DD-r2SCANH run on LaTaO4 (#61), under biaxial strain of +2.4% in the (001) plane, other dimensions fixed finished: calculated Eg (direct) = 5.324 eV
DFT (PBEsol) run on Li2MgSi (#216) (remark: doubtful: the gap is so narrow that the bands may be crossed or inverted) finished: calculated Eg (direct) = 2.022 eV
r2SCAN+D3(BJ) run on P4S9 (#14), +1% uniaxial deformation along [100] finished: calculated Eg (direct) = 2.864 eV
DD-r2SCANH run on CaZrWO6 (P312) finished: calculated Eg (direct) = 5.854 eV
LDA (VWN) run on hexagonal InGaO3 (P63/mmc) finished: calculated Eg (direct) = 1.767 eV [observed: InGaO3 (β-Ga2O3 type, C2/m): band gap 3.3 eV (approximate)]
HSEsol run on GaAl4BSb6 (#156) finished: calculated Eg (direct) = 0.219 eV
r2SCAN meta-GGA run on Ti2Si3C5 (#119), keeping the Hf2Si3C5 lattice finished: calculated Eg (direct) = 0.635 eV
GLLB-SC run on CSe2 (#205), at 0.5 GPa finished: calculated Eg (direct) = 3.550 eV
CAM-B3LYP run on MgCdZnSnS4 (#82) finished: calculated Eg (direct) = 5.094 eV
HSE06@PBE run on spinel Ge2SiN4 finished: calculated Eg (direct) = 2.939 eV
HSE06 hybrid DFT run on Na4Al4As3P (P1) finished: calculated Eg (direct) = 1.237 eV
HSE06 hybrid DFT run on Al2PAs (#160), under biaxial strain of -2.4% in the (10-10) plane, other dimensions fixed finished: calculated Eg (direct) = 2.836 eV, strain energy = 20.13 meV per atom, average in-plane stress (tensile positive) = -5.452 GPa